First-principles data

formula  symmetry  case  functional  result
hcp Ir  P63/mmc  +1.5% biaxial strain in the (11-20) plane  MEAM (force field)  strain energy E_s 14.70 meV per atom; average in-plane stress (tensile positive) 10.84 GPa
L10 NiCu  -  -2.4% biaxial strain in the (001) plane, other dimensions held  DFT (r2SCAN)  minimum optical phonon frequency ω_min at the Γ point (imaginary modes negative) 209.6 cm⁻¹